Simulation summary

PBEsol run on La2Pd4Ga3Si in C222, Cd atom occupying a Ga lattice site (CdGa) (4-fold site), sublattice concentration 1/9 finished: density of states within about 0.4 eV of the Fermi level = 0.579 states/eV per atom
PBEsol run on La4RhGa3 in Pmm2, Sc atom occupying a La lattice site (ScLa) (next to 7 Ga), sublattice concentration 1/16 finished: density of states within about 0.4 eV of the Fermi level = 0.955 states/eV per atom
PBEsol+SOC run on gadolinium aluminate in Imma (remark: doubtful) finished: largest spin moment on one atom = 6.745 μB, largest orbital moment on one atom, in size = 0.016 μB [experiment: GdAlO3 (Pnma): ordered moment = 6.1 μB (for Gd, below 0.83 of the Néel temperature, neutron diffraction)]
PBEsol run on Pt5Pd in P2/m finished: density of states within about 0.4 eV of the Fermi level = 1.126 states/eV per atom
WC run on BaSrIn, (110) thin film, ≈14 Å thick, Ba → Na substitution at the outermost Ba sites finished: work function = 2.11 eV
LDA run on RhBiS2 in R-3m, O atom occupying a S lattice site (OS), sublattice concentration 1/14 finished: density of states within about 0.4 eV of the Fermi level = 0.283 states/eV per atom
PBEsol run on KNaNbOF5 in P4/nmm, (100) face, d_slab = 11.9 Å finished: ionization potential = 7.98 eV
PBEsol run on MgZn6Ga2 in Immm, neutral Mg interstitial (Mg_i), supercell of 27 atoms finished: density of states within about 0.4 eV of the Fermi level = 0.293 states/eV per atom
r2SCAN+D3(BJ)-ATM run on ZrPtSSe3 in Pm finished: volume = 22.7 Å³/atom
HSE06 run on TiNiCu2, (010) film, about 8 Å thick (on the ordered crystal's own axes) finished: work function = 3.96 eV
MACE-MPA-0 (machine-learned potential) run on Mn2Rh3Ge in P-3m1 (remark: without LO-TO splitting) finished: highest zone-center phonon = 241 cm-1
r2SCAN run on Ti4O5 in I4/m finished: lattice constant a = 6.612 Å, lattice constant c = 4.152 Å, density = 4.967 g/cm³, mean distance to the nearest neighbour = 2.039 Å, shortest distance between two atoms = 2.006 Å [experiment: a = 6.632, c = 4.156 Å (tetragonal, phase stable below 720 C, X-ray diffraction)]